DFT results

freestanding (001)-oriented antipolar Pbca ZrO2 thin film with a thickness of 6 cation layers, (a, b, c) = (10.1, 5.3, 5.1) Å for indexing, 2:1 F-for-O exchange on both faces, 2 O replaced per face per 53 Å² cell
functional: one-shot HSE06 on r2SCAN+rVV10 orbitals and geometries
remark: not checked against measurements; the k-mesh can miss a band edge
Eea relative to the bulk conduction-band edge (mean of both sides): 3.59 eV